Calculated properties

[r2SCAN+rVV10] R3c LiTaO3(11-20) on R-3c LaAlO3(11-20): interface separation energy = 3.18 J m-2, shortest interatomic distance across the interface = 1.91 Å, interfacial dipole = 0.14 eV
[r2SCAN+rVV10] cubic BP(110)/perovskite YScO₃(100) interface: interface separation energy = 1.67 J m-2, shortest interatomic distance across the interface = 1.47 Å, interfacial dipole = 2.22 eV